When an unsupported 6-cation-layer ZrO2 (010) slab cleaved from the monoclinic P21/c phase (with 1 adsorbed NH3 per face in a 27 Å² surface unit cell) is calculated with one-shot HSE06 on r2SCAN+rVV10 orbitals and geometries (remark: not checked against measurements; sensitive to the arrangement of H; the k-mesh can miss a band edge), the ionisation energy (mean of both faces) is 6.95 eV, the electron affinity (mean of both faces) is 1.90 eV and the computed band gap (counting any surface states) is 5.05 eV.
When an unsupported 5-cation-layer HfO2 (111) slab cleaved from the monoclinic P21/c phase (with 5 adsorbed H2O per face in a 49 Å² surface unit cell) is calculated with r2SCAN+rVV10 (remark: not checked against measurements; some molecules are loosely bound and turn easily; sensitive to the arrangement of H; the k-mesh can miss a band edge), the ionisation energy (mean of both faces) is 5.38 eV, the electron affinity (mean of both faces) is 0.67 eV and the computed band gap (counting any surface states) is 4.71 eV.
When a freestanding (011)-oriented Hf0.5Zr0.5O2 thin film 8 cation layers thick, cut from the ferroelectric orthorhombic Pca2_1 phase (pristine surfaces, after in-plane lattice relaxation, polar axis [001], Hf and Zr occupying alternate planes, areas and face polarity assigned from the unrelaxed cut) is calculated with HSE06 on r2SCAN+rVV10 geometries (remark: not checked against measurements; the film left that phase as it relaxed, and what it became depends on the search; the k-mesh can miss a band edge), the ionisation energy (polarization's positive face) is 7.57 eV, the ionisation energy (polarization's negative face) is 7.57 eV, the electron affinity (polarization's positive face) is 2.02 eV, the electron affinity (polarization's negative face) is 2.02 eV and the computed band gap (counting any surface states) is 5.55 eV.